First-principles data

Task: estimate the ωB97M-V//ωB97X-D3(BJ) result for the gas-phase dissociative electron attachment e⁻ + Si(OH)(OtBu)3 → Si(OtBu)3⁻ + OH (remark: not checked against measurements).
Answer: thermochemical threshold energy at 0 K 4.57 eV

Task: estimate the scalar-relativistic r2SCAN result for the isolated neutral Cu–Rh diatomic system (lowest-energy state found, μ > 0 for Rh(δ+) polarity).
Answer: dipole moment (0.7 Å apart) 4.11 D, dipole moment (0.8 Å apart) 4.15 D, dipole moment (0.9 Å apart) 3.96 D, dipole moment (1 Å apart) 3.60 D, dipole moment (1.1 Å apart) 3.14 D and dipole moment (1.2 Å apart) 2.70 D

Task: estimate the ωB97M-V//ωB97X-D3(BJ) result for gaseous SeI2 (name: selenium diiodide) (remark: not checked against measurements; probably a little low, as the bonds to iodine come out too short).
Answer: vertical electron affinity 1.40 eV

Q: What does LDA give for TiO2:Al,F (rutile, 2 Al_Ti + 2 F_O in 8 f.u.) (stress-free monoclinic cell (Cm), most stable ordering examined, axes of the rutile prototype with a ≤ b, constant-strain values for one domain at 0 K) (remark: the same calculation in r2SCAN+rVV10 missed its lab check; undoped rutile TiO2 comes out much too soft)?
A: The mean static permittivity is 51.7, the static permittivity along a is 43.8, the static permittivity along b is 43.8 and the static permittivity along c is 67.4.